Computed values

When Re incorporated on the Ni sublattice (site 1 of 2) in SrNi4O8 (space group R-3m) (1-in-8 replacement) is calculated with mTASK, the density of states within about 0.4 eV of the Fermi level is 0.204 states/eV per atom, the spin polarisation near the Fermi level is 36.02 %, the net spin moment of the cell is 6.985 μB and the largest spin moment on one atom is 1.761 μB.
When Pt7Cu5 (space group C2/m) is calculated with WC, the density of states within about 0.4 eV of the Fermi level is 0.913 states/eV per atom.
We ran BEEF-vdW on Zr incorporated on the Ti sublattice in LaTi2Zn9 (space group R-3m) (x_Zr = 25%) and found that its density of states within about 0.4 eV of the Fermi level is 0.544 states/eV per atom, its spin polarisation near the Fermi level is -13.00 %, its net spin moment of the cell is 5.096 μB and its largest spin moment on one atom is 1.084 μB.
When Au incorporated on the W sublattice in hP12-WB2 (space group P6_3/mmc) (x_Au = 6.25%) is calculated with r2SCAN+SOC, the density of states within about 0.4 eV of the Fermi level is 0.261 states/eV per atom.